First-principles data

According to vdW-DF2, Al3NiRu2 (space group P4/mmm, No. 123) (-0.8% uniaxial strain along [001]) has a density of states within about 0.2 eV of the Fermi energy of 0.547 states/eV per atom.